Computed values

CCHCHC(a) → CHCHC(a) + C(a) on the ruthenium (0001) surface
functional: RPBE//rev-vdW-DF2
energy barrier for the surface reaction from the adsorbed initial state: 1.35 eV

the reaction CHCHCHCHCHCH* → CHCHCHCHCHC* + H* on Rh(111)
functional: rev-vdW-DF2
remark: this method missed its lab check
energy barrier for the surface reaction from the adsorbed initial state: 0.40 eV

HF(a) → F(a) + H(a) dissociation step on the Al/Co-terminated CoAl(110) facet
functional: r2SCAN+rVV10//rev-vdW-DF2
remark: the same calculation in rev-vdW-DF2 missed its lab check; the slab's lower magnetic state isn't used
energy barrier for the surface reaction from the adsorbed initial state: 0.14 eV
E_TS − E(gas-phase reactant): -0.12 eV

reaction Mo(C6H6)* → Mo(cyclo[CCHCHCHCHCH])* + H* on Si-terminated Mo3Si(110)
functional: optB88-vdW//rev-vdW-DF2
remark: the same calculation in rev-vdW-DF2 missed its lab check
energy barrier for the surface reaction from the adsorbed initial state: 1.75 eV

N(CH3)3(ads) → CH3N(CH2)CH3(ads) + H(ads) on Al-terminated θ-phase CuAl2(001)
functional: rev-vdW-DF2
remark: this method missed its lab check
energy barrier for the surface reaction from the adsorbed initial state: 1.46 eV
E_TS − E(gas-phase reactant): 0.48 eV

bond scission in SiBr2CH3* giving CH3* and SiBr2* on C49-TiSi2(021) terminated by Si atoms (lattice constants a < c < b)
functional: RPBE//rev-vdW-DF2
remark: a lower path, on which other bonds change too, may exist
energy barrier for the surface reaction from the adsorbed initial state: 1.74 eV

B–C bond cleavage (BC* → B* + C*) on the (110) face of Mo
functional: optB88-vdW//rev-vdW-DF2
remark: the same calculation in rev-vdW-DF2 missed its lab check
energy barrier for the surface reaction from the adsorbed initial state: 1.29 eV

CHNH* dissociation to CNH* + H* at the (0001) surface of cobalt
functional: RPBE//rev-vdW-DF2
energy barrier for the surface reaction from the adsorbed initial state: 0.72 eV

CH3CH2C* ⟶ CH3CHC* + H* dissociation on the mixed Ru/Si-terminated (110) facet of RuSi (CsCl type)
functional: r2SCAN+rVV10//rev-vdW-DF2
remark: the same calculation in rev-vdW-DF2 missed its lab check
energy barrier for the surface reaction from the adsorbed initial state: 0.32 eV

CH2CHC* dissociation into CHCHC* + H* on ScSi(010) (Sc/Si termination, c < a < b setting)
functional: RPBE//rev-vdW-DF2
energy barrier for the surface reaction from the adsorbed initial state: 0.93 eV

reaction Co(tmeda)Cl2* → Co(CH3N(CH2)CH2CH2N(CH3)CH3)Cl2* + H* on Co/Si-terminated CoSi(100), tmeda: tetramethylethylenediamine
functional: rev-vdW-DF2
remark: this method missed its lab check; the barrier may be far too high, as the path may not begin at the reactant's lowest pose
energy barrier for the surface reaction from the adsorbed initial state: 1.22 eV
E_TS − E(gas-phase reactant): -2.50 eV

H loss from adsorbed Mo(NH3)Cl3 to give Mo(NH2)Cl3* and H* on β-Mo2N(001) with Mo/N termination
functional: optB88-vdW//rev-vdW-DF2
remark: the same calculation in rev-vdW-DF2 missed its lab check
energy barrier for the surface reaction from the adsorbed initial state: 0.94 eV

Al(N(CH3)2)2Cl* → Al(N(CH3)2)2* + Cl* on the Al/Ir-terminated IrAl(110) surface
functional: r2SCAN+rVV10//rev-vdW-DF2
remark: the same calculation in rev-vdW-DF2 missed its lab check
energy barrier for the surface reaction from the adsorbed initial state: 0.75 eV
E_TS − E(gas-phase reactant): -2.44 eV

splitting of adsorbed SiH2CH3 into adsorbed SiHCH3 and one hydrogen adatom on the silicon-terminated (10-11) plane of hexagonal MoSi2
functional: r2SCAN+rVV10//rev-vdW-DF2
remark: the same calculation in rev-vdW-DF2 missed its lab check
energy barrier for the surface reaction from the adsorbed initial state: 0.28 eV

SiCl3CH3* → CH3* + SiCl3* over the Si-terminated (011) facet of IrSi (b < a < c)
functional: RPBE//rev-vdW-DF2
remark: only an estimate, as no saddle converged; the reactant is unbound in this method, so this means little
energy barrier for the surface reaction from the adsorbed initial state: 1.64 eV

WO2Br2* dissociation to WO2Br* + Br* at the (110) surface of tungsten
functional: r2SCAN+rVV10//rev-vdW-DF2
remark: the same calculation in rev-vdW-DF2 missed its lab check; a bond is so stretched that an adsorbate may be little more than its pieces
energy barrier for the surface reaction from the adsorbed initial state: 0.38 eV

reaction Ir(chd)* → Ir(cyclo[CH2CHCHCHCHCH])* + H* on Ir(111), chd: 1,3-cyclohexadiene
functional: r2SCAN+rVV10//rev-vdW-DF2
remark: the same calculation in rev-vdW-DF2 missed its lab check
energy barrier for the surface reaction from the adsorbed initial state: 0.59 eV

the reaction OSiO* → SiO* + O* on Si-terminated NiSi2(111)
functional: optB88-vdW//rev-vdW-DF2
remark: the same calculation in rev-vdW-DF2 missed its lab check
energy barrier for the surface reaction from the adsorbed initial state: 1.82 eV

surface reaction CH3CH2CHC_ads → CH3CHCHC_ads + H_ads on NiAl(110), Al/Ni termination
functional: r2SCAN+rVV10//rev-vdW-DF2
remark: the same calculation in rev-vdW-DF2 missed its lab check
energy barrier for the surface reaction from the adsorbed initial state: 1.03 eV

CH3CHCH(ads) → CH3CCH(ads) + H(ads) on Si-terminated RhSi(011) (MnP type, axes b < a < c)
functional: rev-vdW-DF2
remark: this method missed its lab check
energy barrier for the surface reaction from the adsorbed initial state: 1.03 eV

splitting of surface-bound HCl into adsorbed chlorine and hydrogen atoms on Al-terminated Al3Ta(110)
functional: optB88-vdW//rev-vdW-DF2
remark: the same calculation in rev-vdW-DF2 missed its lab check
energy barrier for the surface reaction from the adsorbed initial state: 0.18 eV
E_TS − E(gas-phase reactant): -0.12 eV

reaction CH3O* → CH3* + O* on Si-terminated ZrSi2(021) (axes c < a < b)
functional: r2SCAN+rVV10//rev-vdW-DF2
remark: the same calculation in rev-vdW-DF2 missed its lab check
energy barrier for the surface reaction from the adsorbed initial state: 1.79 eV

the reaction Rh(C2H5)Cl2* → Rh(C2H4)Cl2* + H* on Al/Rh-terminated RhAl(110)
functional: r2SCAN+rVV10//rev-vdW-DF2
remark: the same calculation in rev-vdW-DF2 missed its lab check
energy barrier for the surface reaction from the adsorbed initial state: 0.91 eV

the reaction CNH* → CN* + H* on Si-terminated CoSi2(111)
functional: rev-vdW-DF2
remark: this method missed its lab check
energy barrier for the surface reaction from the adsorbed initial state: 1.22 eV

the reaction SiH2OCH(CH2N(CH3)2)(CH3)* → dmap* + SiH2* on Ni/Si-terminated NiSi(010) (axes b < a < c), dmap: 1-dimethylamino-2-propoxide
functional: rev-vdW-DF2
remark: this method missed its lab check
energy barrier for the surface reaction from the adsorbed initial state: 0.04 eV

reaction Al(CH3CH(CH2)CH3)2(N(CH3)2)* → Al(CH3CH(CH2)CH3)2* + N(CH3)2* on Al-terminated γ-TiAl(110)
functional: RPBE//rev-vdW-DF2
energy barrier for the surface reaction from the adsorbed initial state: 0.59 eV
E_TS − E(gas-phase reactant): 0.35 eV

formation of Ta(NH2)(HI)I* from Ta(NH3)I2* on the N-terminated (10-11) facet of ε-phase TaN
functional: rev-vdW-DF2
remark: this method missed its lab check; the barrier may be far too high, as the path may not begin at the reactant's lowest pose; only an estimate, as no saddle converged
energy barrier for the surface reaction from the adsorbed initial state: 1.99 eV